Computed values

When F2Sr (P42/mnm, no. 136) is calculated with PBEsol (remark: doubtful: it includes the strain energy of another functional's geometry), the total energy relative to the CaF₂-type structure is 108.6 meV atom⁻¹.
When GeIr2Si2 (I4/mmm, no. 139) (+0.75% biaxial strain in the (001) plane) is calculated with PBEsol, the relative change in the (001) interplanar spacing is -0.652 %.
We ran PBE on AlAs6InSc3Y (Pmm2, no. 25) and found that its density of states within about 0.4 eV of the Fermi energy is 0.219 states/eV per atom.
We ran r2SCAN+rVV10 on CoH3Pb (Cmcm, no. 63) and found that its density of states within about 0.2 eV of the Fermi energy is 0.264 states/eV per atom and its spin polarization near the Fermi level is -59.69 %.
When GeHfNbO8Si (I-4m2, no. 119) is calculated with MACE-MPA-0 (machine-learned potential), the V/N is 11.3 Å³/atom.
We ran LDA (VWN) on RuNbN2 (R-3m) (on the lattice of CrNbN2) and found that its density of states within about 0.2 eV of the Fermi energy is 0.379 states/eV per atom and its mean Fermi velocity ⟨vF⟩ is 5.570 10⁵ m/s.
We ran r2SCAN on Cs3TaO8 (I-42m) (+3% biaxial strain in the (110) plane) and found that its relative change in the (110) interplanar spacing is -2.540 %.
When monoclinic CoSb2 (P21/c) is calculated with PET-OMat-S (machine-learned potential), the V/N is 20.4 Å³/atom.
We ran PBEsol on ordered GaP0.25As0.75 (Pc, no. 7) (+2% biaxial strain in the (010) plane) and found that its V/N is 22.6 Å³/atom.
When GeMgN2 (P3m1, no. 156) is calculated with PBE, the E_form is -0.34 eV atom⁻¹.
We ran r2SCAN on Al2O5Si (Cmcm, no. 63) (remark: doubtful: it includes the strain energy of another functional's geometry) and found that its energy relative to the P-1 phase is 109.4 meV atom⁻¹.
We ran MACE-MPA-0+D3(BJ) (machine-learned potential) on Sn3GeSe8 (P2/m) (+2% uniaxial strain along [100]) and found that its strain energy per atom is 2.308 meV atom⁻¹ and its σ_uniaxial (tensile > 0) is 1.494 GPa.
When Al4CuIr2Ni (Cmmm, no. 65) is calculated with PBEsol, the E_form is -0.67 eV atom⁻¹.
We ran EAM (force field) on Fe3Pd4Pt (P4/mmm, no. 123) (remark: without LO-TO splitting) and found that its highest Γ-point phonon frequency is 240 cm-1.
We ran r2SCAN+rVV10 on S2Se2TaW (P3m1, no. 156) and found that its density of states within about 0.2 eV of the Fermi energy is 0.409 states/eV per atom.
When Hg2PbSSe2 (P-3m1, no. 164) is calculated with PET-OMAD-S (machine-learned potential), the Voigt–Reuss–Hill shear modulus is 16.43 GPa, the E_VRH is 45.41 GPa, the C11 is 85.07 GPa, the C12 is 54.78 GPa, the C13 is 52.15 GPa and the C33 is 86.38 GPa.
We ran LDA on ordered W0.8Mo0.2 (R-3m, no. 166) and found that its density of states within about 0.2 eV of the Fermi energy is 0.497 states/eV per atom.
We ran RPBE on Co5Ge3Ni3Si (P3m1, no. 156) and found that its net spin moment is 0.11 μB/atom.
We ran LDA on FeS3Sc (Pm-3m, no. 221) (remark: doubtful) and found that its net spin moment is 0.48 μB/atom.
When Cd3HgS2Se2 (P3m1, no. 156) (+2% biaxial strain in the (0001) plane) is calculated with PBEsol, the theoretical E_gap is 0.20 eV.
When CuMg4O5 (I4/mmm, no. 139) (+2% biaxial strain in the (001) plane) is calculated with PBEsol, the theoretical E_gap is 0.00 eV.
When C3GeO8 (C2, no. 5) (+4.5% biaxial strain in the (001) plane, other dimensions held) is calculated with r2SCAN, the mean nearest-neighbour (NN) spacing is 1.400 Å, the shortest C–neighbor distance in the first coordination shell is 1.362 Å and the distance from carbon to the furthest atom in its first coordination sphere is 1.532 Å.
We ran rev-vdW-DF2 on Sc2Ge2Te5 (P-3m1) (+0.75% biaxial strain in the (0001) plane) and found that its a-axis lattice constant is 4.201 Å, its length of lattice vector c is 16.97 Å, its theoretical density is 5.592 g/cc, its mean nearest-neighbour (NN) spacing is 2.924 Å, its shortest Te–neighbor distance in the first coordination shell is 2.849 Å and its distance from tellurium to the furthest atom in its first coordination sphere is 3.073 Å.
When ordered AlSe0.5S0.5 (R3m, no. 160) is calculated with SevenNet-0+D3(BJ) (machine-learned potential), the C44 is 5.42 GPa.
We ran r2SCAN on AlN3ScY (P3m1, no. 156) and found that its Voigt–Reuss–Hill shear modulus is 121.6 GPa, its E_VRH is 304.5 GPa, its C11 is 374.6 GPa, its C12 is 136.8 GPa and its C13 is 93.49 GPa.
When Se2Zr (P-3m1) is measured, the band gap is 1.1 eV (1T). We ran HSE03 on 1T-Se2Zr and found that its theoretical E_gap is 0.79 eV.
When AlAuF4 (Cmmm, no. 65) (on the lattice of AgAlF4) is calculated with GW (G0W0 from PBE), the theoretical minimum vertical band gap is 3.120 eV.
We ran PBEsol on AgBiInNi2 (P3m1, no. 156) and found that its density of states within about 0.2 eV of the Fermi energy is 0.358 states/eV per atom.
When GeSi11 (Pmm2, no. 25) (+1% uniaxial strain along [010]) is calculated with PBEsol (remark: without LO-TO splitting), the highest Γ-point phonon frequency is 503 cm-1.
We ran MACE-MPA-0 (machine-learned potential) on Hf2O6Th (C2/m, no. 12) and found that its Voigt–Reuss–Hill shear modulus is 60.46 GPa, its E_VRH is 157.6 GPa, its Hill-averaged Poisson ratio is 0.304, its longitudinal acoustic velocity (polycrystalline average) is 5.032 km s⁻¹, its transverse elastic wave velocity in the polycrystal is 2.672 km s⁻¹ and its θD from the mean sound velocity is 361.1 K.
We ran PBE on Co3Cu3Sn2 (R-3m, no. 166) and found that its density of states within about 0.2 eV of the Fermi energy is 0.617 states/eV per atom, its spin polarization near the Fermi level is -38.31 % and its highest spin magnetic moment among all atomic sites is 1.504 μ_B.
Experiment gives Ga0.6Al0.4Sb (alloy, F-43m) a band gap of 1.16 eV (300 K, cast ingot, p-type 8.6e17 to 2.8e18 cm-3, optical). We ran HSE06@PBE on ordered Ga0.6Al0.4Sb (Imm2, no. 44) and found that its theoretical minimum vertical band gap is 1.185 eV.